{"compound": "reaction Mo((CH3)3CN)2(N(CH3)2)2* → Mo((CH3)3CN)2(CH3NCH2)(N(CH3)2)* + H* on Mo(110) precovered with 3.4 N(CH3)2 per nm²", "system": "1.75 nm² surface supercell", "method": "RPBE//rev-vdW-DF2", "remark": "the layer rearranges into a higher form than its reference, and a lower one may exist; it binds differently on the clean surface", "transition-state destabilization relative to the clean surface, both energies referenced to the gas (positive = less stable) [eV]": 6.61}
{"compound": "wurtzite Al0.83Sc0.17N with In on 4.17% of the cation sites", "system": "stress-free, one quasi-random Al38Sc8In2N48 cell, lowest unconstrained path found for polarization reversal in 48 formula units", "method": "r2SCAN+rVV10", "volume per cation site (TS) [Å3]": 22.58, "ratio of lattice constants c/a at the transition state": 1.572, "computed energy gap (at the transition state) [eV]": 3.60}
{"compound": "OH-terminated α-cristobalite SiO2(101) with 4.9 single Si-OH groups per nm²", "system": "band of the Hf-N stretch of N bonded to two C and Hf (mixed with the rock of CH3 bonded to N; one mode per cell) at the reacting site after the step O-H* + HfCp(NMe2)3 → O-Hf(C5H5)(NMe2)2* + HNMe2, 1.6 nm² supercell", "method": "r2SCAN+rVV10", "remark": "the product may have lower forms", "average bond length for the stretching mode [Å]": 2.011, "longitudinal Cartesian force constant between the bonded atoms [eV/Å²]": 19.5, "participation of the named motion in the band [%]": 43}
{"compound": "amorphous In-Ga-Zn oxide (In:Ga:Zn = 5:1:3)", "system": "Zn atom (bonded to 4 O at 1.91 to 2.20 Å), defect-free, quenched sample 1", "method": "LAK on r2SCAN geometries", "remark": "such values missed their lab check; a learned potential made the glass", "⁶⁷Zn quadrupolar coupling constant C_Q [MHz]": 33.3}